DFT results

crystal & case & theory & remark & work function change upon coating [eV] \\
\hline
adsorbate-free Cu(100) surface & ordered monolayer of the thiol C18H38S (R-SH → RS* + ½ H2, R = octadecyl), 5.26 molecules per nm², 2 per cell & rev-vdW-DF2 & this kind of calculation missed its lab check; without the metal adatoms that real thiolates bind; such changes were mostly too negative & -1.83 \\